At the optB88-vdW//r2SCAN+rVV10 level, the reaction PhNMe2 → C8H10N* + H* (by C-H scission; PhNMe2 = N,N-dimethylaniline) on bare W(110) (1.13 nm² cell) (remark: r2SCAN+rVV10 missed its lab check on barriers) shows a surface reaction barrier starting from the adsorbed state of 0.90 eV and a transition-state level, with the zero of energy at the separated reactants of -2.09 eV.

According to HSE06-D3(BJ)//r2SCAN+rVV10, the reaction P (adatom) + Sb (top layer) → P (top layer) + Sb (adatom) (an adatom's exchange into the top layer) on clean GaSb(110) (1.58 nm² cell) (remark: not checked against measurements; a lower path may exist) has an Ea of 0.50 eV and an activation energy of the reverse reaction of 0.68 eV.